First-principles data

formula, space group, system, theory, remark, result
SrZn2As2, "P-3m1, #164", -, HSE, -, computed smallest direct gap 1.179 eV
Sc2TiNb3Mo3Ga3, "Cmm2, #35", -, r²SCAN, -, average distance between Sc and its 14 nearest neighbours 3.020 Å
InGa5As6, "P3m1, #156", using the InGa5P6 cell parameters, B3LYP, -, computed electronic band gap 1.69 eV
Ba2TiOS3, "Immm, #71", using the Ba2HfOS3 cell parameters, PBEsol+U, doubtful, "orientationally averaged electronic relative permittivity ε_r,∞ 7.353; orientationally averaged refractive index in the long-wavelength limit 2.712"
CsZnAgSe2, Cmme, -, HSE, -, computed electronic band gap 2.81 eV
Ni2AuSn2, "P3m1, #156", at 6 GPa, MACE-MPA-0 (machine-learned potential), without LO-TO splitting, highest-frequency Γ mode without LO–TO splitting 241 cm⁻¹
NaRa2O6Br, Fm-3m, -1% biaxial strain in the (001) plane, PET-MAD-S 1.6+D3(BJ) (machine-learned potential), without LO-TO splitting, highest-frequency Γ mode without LO–TO splitting 686 cm⁻¹
NaBC, P63/mmc, -, LDA, doubtful: it includes the strain energy of another functional's geometry, formation energy per atom -0.07 eV per atom